Simulation summary

crystal	space group	system	functional	result
V2N	P-31m, trigonal	interstitial fluorine (F_i) diffusion, rate-limiting transition state for 3D diffusion, F with 5 V and 3 N neighbors	r2SCAN	lower F vibrational frequency ħω normal to the jump path in a rigid host lattice 73 meV; higher F vibrational frequency ħω normal to the jump path in a rigid host lattice 81 meV
RuTi	Pm-3m	interstitial F, most stable site, F next to 2 Ru and 4 Ti	r2SCAN	F vibrational energy ħω (lowest of three modes, frozen host lattice) 15 meV; F LVM energy (middle of 3 modes, fixed host) 15 meV; energy of the highest of the three local vibrational modes of F in a frozen host lattice 87 meV
MoP	P-6m2, hexagonal	F at a vacancy trap on the Mo sublattice, F coordinated by 2 Mo and 4 P	r2SCAN	F vibrational energy ħω (lowest of three modes, frozen host lattice) 36 meV; F LVM energy (middle of 3 modes, fixed host) 38 meV; energy of the highest of the three local vibrational modes of F in a frozen host lattice 55 meV